DFT results

## (100)-oriented monoclinic Rh1 Ru5 surface (No. 12), 4.7 Å thick
HSE06 results
computed E_g: 0.0 eV

## (100)-oriented orthorhombic Se2 Te3 Zn5 surface (No. 44), 4.2 Å thick
HSE06 results
computed E_g: 3.3 eV

## RbK5P2 (P3m1), (11-20) surface, 11.3 Å film
HISS results
computed E_g: 0.5 eV

## pyrite-type PdN2
GAM results
computed E_g: 0.8 eV

## Hg3S2Se (P3m1), (11-20) surface, 4.2 Å film
HSE06 results
computed E_g: 2.0 eV

## (10-10)-oriented trigonal P1 Se2 Y3 surface (No. 164), 13.8 Å thick
HSE06 results
computed E_g: 0.0 eV

## cubic Ag1 Cs2 F6 Sc1 (No. 225)
HSE06 results
computed E_g: 5.7 eV

## monoclinic S1 Sb2 Sn2 Te4 (No. 12)
SOGGA results
computed E_g: 0.0 eV

## (110)-oriented cubic Co2 Ga1 V1 surface (No. 225), 6.0 Å thick
PBEsol+DMFT results
computed E_g: 0.0 eV

## orthorhombic Ag1 Au1 In2 Nb2 (No. 38)
HSE06 results
computed E_g: 0.0 eV

## tetragonal Au1 Pt1 (No. 129)
r2SCAN results
computed E_g: 0.0 eV
observed: Au0.5Pt0.5 (alloy): band gap 0 eV (metallic, no gap)

## Nb1 Ta1 V1 W1, (110) surface slab, thickness ≈ 11 Å, Ti substituted for the outermost Nb
HSE06 results
computed E_g: 0.0 eV